harmonic transition-state theory on rev-vdW-DF2 run on decomposition of Al(CH3)2Cl* to Al(CH3)2* + Cl* over aluminum-terminated Al3Ti(110) with preadsorbed iodine (6.4 atoms/nm²), supercell area of 1.4 nm² (remark: this method missed its lab check on clean surfaces' barriers; the layer has a lower arrangement that the search missed; the saddle has no imaginary mode on a rigid slab; the surface itself rearranges; counts from the reactant's rearranged layer; the top may be too high, as its layer is in a higher form than the reactant's; may be too fast, as any rise to the separated fragments isn't counted) finished: log10(reaction probability per collision from the gas) at 300 °C, site blocking by the layer ignored = -8.2
r2SCAN meta-GGA run on HfO2 + 6.25 at.% Ag (cation basis), orthorhombic Pbca, antipolar, with 4.69% of O sites empty to balance the dopant charge, relaxed lattice parameters and positions (zero stress), one Hf30Ag2O61 SQS, no configurational averaging (remark: not checked against measurements) finished: shortest edge length of the pseudo-cubic unit cell = 5.000 angstrom, middle pseudocubic lattice parameter = 5.110 angstrom, long-axis lattice parameter of the pseudocubic cell = 5.229 angstrom
rev-vdW-DF2 run on cyclo[C(CH2CH3)CH2CH2CH2CH2]* → cyclo[C(CH2CH3)CH2CH2CH2CH]* + H* on the Al-terminated (100) surface of NiAl finished: breaking C-H bond distance at the TS = 1.87 angstrom, ν‡ (magnitude of the imaginary frequency, fixed slab) = 472 cm^-1, q_Bader(ads) at the TS = -0.93 e, E_ZPE(TS) − E_ZPE(IS) = -0.15 eV
r2SCAN meta-GGA run on interfacial Si dangling bond with two Si and one O neighbours at SiO2 on Si0.75Ge0.25(001) coherently strained to Si, 0.7 Å into the Si0.75Ge0.25 from interface 2, total charge +1, reaction: Si-H → H in one of that atom's back bonds (remark: one path at one site in one model; the end is hardly a minimum; only H's modes are counted, with one too many at the saddle; the same calculation in HSE06 missed its lab check) finished: zero-point vibrational energy (ZPVE) correction to the forward barrier height, with H = -0.057 eV, forward-barrier shift from zero-point motion with deuterium = -0.040 eV, ZPE correction to the reverse activation energy (H) = -0.014 eV, ZPE correction to the reverse activation energy (D) = -0.010 eV, zero-point energy contribution to ΔE of reaction, with hydrogen = -0.043 eV, reaction-energy shift from zero-point motion for ²H = -0.030 eV
ωB97M-V//ωB97X-D3(BJ) run on the gas-phase dissociative electron attachment e⁻ + GaCl2(hmds) → GaCl(hmds) + Cl⁻, hmds: bis(trimethylsilyl)amido (remark: not checked against measurements) finished: thermodynamic energy threshold E_thr at 0 K = 0.73 eV
DD-PBE0 on HSE06 geometries run on HfSiO4 (space group I4_1/amd), Si(Hf)-Si(Hf) pair, charge +2, spin 1, about C1 symmetry, nucleus: Hf with 8 O at 2.08 to 2.33 Å, 4.01 Å from the atom with the most spin finished: integrated spin magnetization in the atom's Voronoi volume = -0.010 electrons
HSE06 (partly with r2SCAN force constants) + T-matrix run on 4H-SiC, point defect Bi(C), 4H polytype, +1 charge state at the carbon h site (remark: not checked against measurements; the defect's scattering is probably a little low; a charged defect's resonance can depend on the cell's size; from a small supercell, whose images affect the defect strongly) finished: first (lowest) phonon-scattering resonance frequency, from phase shifts, whether sharp or broad = 3.1 THz
HSE06 on r2SCAN+rVV10 geometries run on wurtzite ZnS alloyed with Mg at 41.7% of the cation sites, σ = 0, Zn28Mg20S48 SQS (one configuration), homogeneous P reversal, wurtzite → h-BN-like → inverted wurtzite finished: computed band-gap energy (at the transition state) = 2.8 eV
GGA-PBEsol run on a single Au adatom on Ti(0001) under 3% of biaxial compression (remark: not checked against measurements; the program warned about an electronic state; the clean slab's structure differs between functionals) finished: minimum activation energy for surface diffusion by hopping = 0.092 eV
RPBE ΔSCF on r2SCAN+rVV10 geometries run on bare Pt(111), N atom (in NH; bonded to H, and to 3 Pt of the surface) of the adsorbed product of the step NH2* → NH* + H* (earlier: NH2 is adsorbed alone), coverage 0.94 per nm² (remark: not checked against measurements; the program warned about the relaxation's electronic state; the product may have lower forms) finished: E_B(N 1s) + Φ(adsorbate-free surface) − E_B(N 1s of N bonded to 3 H in gas-phase NH3) = -1.85 eV
PBEsol ΔSCF on r2SCAN+rVV10 geometries run on pristine C54 TiSi2(001), W atom (in Cl4W; bonded to 4 Cl, and to 2 Si and 2 Ti of the surface) of reacted WCl5 (split into Cl4W (on Si and Ti) and Cl (on Ti)), θ = 0.64 nm⁻² (remark: its lab check passed, but had no case like this; the thin slab distorts; the surface is metastable, as it has a lower form; its calibration, in a metal, may not carry over; other products may be lower; about the mean of a spin-split line; less sure for a transition metal in a compound) finished: W 4f7/2 binding energy (referenced to the Fermi level, calibrated to one measured line) = 31.62 eV
HSE06 on r2SCAN+rVV10 geometries run on slab model of the tetragonal ZrO2 (001) surface (P42/nmc, free-standing, 6 cation layers), HCl adsorbed on both surfaces at 1 per 26 Å² each, indexed to lattice parameters 3.6, 3.6 and 5.2 Å (remark: not checked against measurements; the film left that phase as it relaxed, and what it became depends on the search; the bare film is only metastable) finished: energy of adsorption on the initially bare film, per HCl (negative when energetically favoured) = -1.670 eV